Within PBEsol, substitutional Ni at the Σ5(210)[001] symmetric tilt grain boundary in fcc Cu (1 Ni atom per 0.14 nm² of GB, loaded normal to the GB at 0 K, lateral dimensions fixed, 30-site bicrystal, minimum width 3.6 Å, GB spacing 12 Å, strain relative to the clean bicrystal length, tension positive) (remark: the boundary hardly binds this guest, so it's unlikely to reach this coverage) is found to have a σn at ε = 18% of 20.4 GPa and a σn at ε = 18.75% of 20.7 GPa.